Calculated properties

formula; symmetry; functional; remark; direction-averaged hole mass m_h (harmonic mean) [m₀]
orthorhombic Sb2SeSI2; Pmc21; GLLB-SC; doubtful; 0.841
orthorhombic In3Al3P2As4; C222; DFT (PBE); -; 0.143